[r2SCAN meta-GGA] Na₃Eu(PO₄)₂ (space group #12): number of electrons in occupied 5d states per Eu atom = 1.1, occupied Eu 5d band center relative to the valence band maximum = -3.42 eV, number of electrons in occupied 4f states per Eu atom = 6.2, occupied Eu 4f band center relative to the valence band maximum = -0.90 eV, number of electrons in occupied 3p states per P atom = 1.1, occupied P 3p band center relative to the valence band maximum = -4.86 eV
[r2SCAN+rVV10] C₁₀H₁₀N₂O₇S₂Zn₂ (space group #15): number of electrons in occupied 2p states per N atom = 3.7, occupied N 2p band center relative to the valence band maximum = -5.01 eV, number of electrons in occupied 1s states per H atom = 0.6, occupied H 1s band center relative to the valence band maximum = -6.17 eV, number of electrons in occupied 3d states per Zn atom = 9.9, occupied Zn 3d band center relative to the valence band maximum = -4.78 eV
[r2SCAN+rVV10] BaPbOS (space group #29): number of electrons in occupied 2p states per O atom = 5.2, occupied O 2p band center relative to the valence band maximum = -1.73 eV, number of electrons in occupied 3p states per S atom = 4.9, occupied S 3p band center relative to the valence band maximum = -1.59 eV
[r2SCAN meta-GGA] ZrTiInAl (space group #99): number of electrons in occupied 5p states per In atom = 2.4, occupied In 5p band centre relative to EF = -2.96 eV, number of electrons in occupied 3p states per Al atom = 2.3, occupied Al 3p band centre relative to EF = -2.75 eV
[r2SCAN meta-GGA] Ta₄W₂Al₃C₃ (space group #15): number of electrons in occupied 5d states per Ta atom = 4.0, occupied Ta 5d band centre relative to EF = -3.78 eV, number of electrons in occupied 5d states per W atom = 4.9, occupied W 5d band centre relative to EF = -3.74 eV, number of electrons in occupied 3p states per Al atom = 2.2, occupied Al 3p band centre relative to EF = -3.85 eV
[r2SCAN meta-GGA] CaY₂Ag₃In₃ (space group #38): number of electrons in occupied 5p states per In atom = 2.6, occupied In 5p band centre relative to EF = -2.20 eV
[r2SCAN meta-GGA] LaPdIn (space group #189): number of electrons in occupied 5s states per In atom = 1.2, occupied In 5s band centre relative to EF = -5.49 eV, number of electrons in occupied 5p states per In atom = 2.0, occupied In 5p band centre relative to EF = -2.05 eV
[r2SCAN meta-GGA] Sc2PTe (space group R-3m): number of electrons in occupied 5p states per Te atom = 4.7, occupied Te 5p band centre relative to EF = -3.84 eV
[r2SCAN+rVV10] Ba₂InSnS₅ (space group #36): number of electrons in occupied 5p states per Ba atom = 6.0, occupied Ba 5p band centre relative to EF = -13.54 eV, number of electrons in occupied 5s states per In atom = 1.1, occupied In 5s band centre relative to EF = -6.60 eV, number of electrons in occupied 5p states per In atom = 1.5, number of electrons in occupied 5s states per Sn atom = 1.4
[r2SCAN+rVV10] Rb3TaTe2S2 (space group Fmm2): number of electrons in occupied 4p states per Rb atom = 6.0, occupied Rb 4p band center relative to the valence band maximum = -10.64 eV, number of electrons in occupied 5d states per Ta atom = 3.7, number of electrons in occupied 5s states per Te atom = 1.8, occupied Te 5s band center relative to the valence band maximum = -9.59 eV, number of electrons in occupied 5p states per Te atom = 4.9
[r2SCAN meta-GGA] LiGa(PO₄)F (space group #2): number of electrons in occupied 4s states per Ga atom = 0.5, occupied Ga 4s band center relative to the valence band maximum = -7.47 eV, number of electrons in occupied 4p states per Ga atom = 0.7, occupied Ga 4p band center relative to the valence band maximum = -5.27 eV, number of electrons in occupied 3p states per P atom = 1.1, occupied P 3p band center relative to the valence band maximum = -4.99 eV
[r2SCAN+rVV10] C₁₂H₁₆Cl₂O₃S (space group #2): number of electrons in occupied 2p states per C atom = 2.9, occupied C 2p band center relative to the valence band maximum = -4.18 eV, number of electrons in occupied 1s states per H atom = 0.7, occupied H 1s band center relative to the valence band maximum = -4.71 eV, number of electrons in occupied 2p states per O atom = 4.7, occupied O 2p band center relative to the valence band maximum = -3.32 eV
[r2SCAN meta-GGA] Ba2PtRhO6 (space group C2/m): number of electrons in occupied 2p states per O atom = 5.0, occupied O 2p band centre relative to EF = -3.36 eV
[r2SCAN+rVV10] RbLuMnSe₃ (space group #63): number of electrons in occupied 4p states per Rb atom = 6.0, occupied Rb 4p band center relative to the valence band maximum = -10.60 eV, number of electrons in occupied 5d states per Lu atom = 2.0, number of electrons in occupied 4f states per Lu atom = 14, occupied Lu 4f band center relative to the valence band maximum = -4.35 eV, number of electrons in occupied 3d states per Mn atom = 5.4
[r2SCAN+rVV10] Sr(SH)2·2H2O (space group C2/m): number of electrons in occupied 2p states per O atom = 5.0, occupied O 2p band center relative to the valence band maximum = -4.70 eV, number of electrons in occupied 1s states per H atom = 0.5, occupied H 1s band center relative to the valence band maximum = -6.35 eV, number of electrons in occupied 3p states per S atom = 4.9, occupied S 3p band center relative to the valence band maximum = -1.37 eV
[r2SCAN meta-GGA] SrTa₂V₂O₁₁ (space group #8): number of electrons in occupied 5d states per Ta atom = 2.3, occupied Ta 5d band center relative to the valence band maximum = -3.73 eV, number of electrons in occupied 3d states per V atom = 2.9, occupied V 3d band center relative to the valence band maximum = -3.07 eV, number of electrons in occupied 2p states per O atom = 4.9, occupied O 2p band center relative to the valence band maximum = -2.17 eV
[r2SCAN meta-GGA] SrCa₂Pd (space group #63): number of electrons in occupied 4d states per Pd atom = 9.7, occupied Pd 4d band centre relative to EF = -2.93 eV
[r2SCAN meta-GGA] NbRuRhIr (space group #47): number of electrons in occupied 5d states per Ir atom = 7.8, occupied Ir 5d band centre relative to EF = -3.32 eV
[r2SCAN meta-GGA] Sc(TeO₃)Cl (space group #62): number of electrons in occupied 3d states per Sc atom = 1.2, occupied Sc 3d band center relative to the valence band maximum = -2.51 eV, number of electrons in occupied 5s states per Te atom = 1.3, occupied Te 5s band center relative to the valence band maximum = -7.65 eV, number of electrons in occupied 5p states per Te atom = 1.9, occupied Te 5p band center relative to the valence band maximum = -3.81 eV
[r2SCAN meta-GGA] Ca₂CoCuN (space group #123): number of electrons in occupied 3d states per Co atom = 7.7, occupied Co 3d band centre relative to EF = -2.35 eV, number of electrons in occupied 3d states per Cu atom = 9.9, occupied Cu 3d band centre relative to EF = -2.81 eV, number of electrons in occupied 2p states per N atom = 4.5, occupied N 2p band centre relative to EF = -4.54 eV
[r2SCAN meta-GGA] Mg3ReH7 (space group P63/mmc): number of electrons in occupied 5d states per Re atom = 7.1, occupied Re 5d band center relative to the valence band maximum = -1.51 eV, number of electrons in occupied 1s states per H atom = 1.4, occupied H 1s band center relative to the valence band maximum = -4.06 eV
[r2SCAN+U] TiNbO4 (space group C2/m): number of electrons in occupied 3d states per Ti atom = 2.1, occupied Ti 3d band center relative to the valence band maximum = -3.72 eV, number of electrons in occupied 4d states per Nb atom = 2.5, occupied Nb 4d band center relative to the valence band maximum = -6.39 eV, number of electrons in occupied 2p states per O atom = 4.9, occupied O 2p band center relative to the valence band maximum = -5.20 eV
[r2SCAN meta-GGA] Mn2Pd5Sb (space group Pbam): number of electrons in occupied 5p states per Sb atom = 3.5, occupied Sb 5p band centre relative to EF = -4.77 eV
[r2SCAN+rVV10] NiIrSe4 (space group C2/m): number of electrons in occupied 3d states per Ni atom = 8.6, occupied Ni 3d band centre relative to EF = -2.60 eV, number of electrons in occupied 5d states per Ir atom = 7.6, occupied Ir 5d band centre relative to EF = -2.87 eV, number of electrons in occupied 4p states per Se atom = 4.3, occupied Se 4p band centre relative to EF = -3.63 eV